We ran PBEsol on Pd2Ge (space group Pnma, no. 62) and found that its average DOS within approximately ±0.4 eV of the Fermi level is 0.215 states/eV per atom.

When RhIr3O8 (space group Cmmm) (-1% biaxial strain in the (001) plane) is calculated with LDA, the average DOS within approximately ±0.4 eV of the Fermi level is 0.456 states/eV per atom and the mean in-plane stress (negative in compression) is -5.112 GPa.